Computed values

Crystal; System; Method; Remark; C_Q (e²qQ/h) of ⁷¹Ga [MHz]; ηQ
InGaZnO4 (amorphous, low density, 5.24 g/cm³); "Ga atom (neighbours O at 1.83, 1.86, 1.87 and 1.93 Å; nearest metal Zn at 2.96 Å; 3.72 Å from the defect) at an O vacancy (charge +2; the missing O was bonded to 1 In and 2 Ga; nearest metals Ga at 1.9 Å, Ga at 2.0 Å, In at 2.6 Å, In at 3.0 Å and Zn at 3.5 Å)"; LAK on r2SCAN geometries; "such values missed their lab check; a learned potential made the glass"; 19.3; 0.83